Computed values

crystal & space group & method & energy of formation [eV/atom] \\
\hline
Ga4AlGeSb4 & I-4 & r2SCAN & -0.16 \\